According to DFT (PBEsol), interstitial oxygen at an asymmetric 86° grain boundary in hexagonal close-packed ruthenium, boundary planes (8 -9 1 5)/(4 -3 -1 -15) (site ranked 89 of 143 by stability with a machine-learned interatomic potential (1 = most stable), 0.97 solute atoms/nm²) (remark: not checked against measurements; may depend on the cell's size) has a segregation energy relative to the most stable bulk Ru site (negative = bound) of -0.81 eV.